compound  space group  functional  net magnetic moment [μB per atom]
NaLiMoO4  P31c  DFT (r2SCAN)  0.0
ScCoNiSi2  P4/nmm  DFT (r2SCAN)  0.0
hexagonal americium sesquioxide  -  DFT (r2SCAN)  0.0
LuTiRu2  Fm-3m  DFT-PBE  0.0
USiAs  P2_1/m  DFT (r2SCAN)  0.0
BaZnSi  P4/nmm  DFT-PBE  0.0
MoSI  F-43m  HSE06+D3  0.0
Y2MoTe3O12  Pnma  r²SCAN+D4  0.0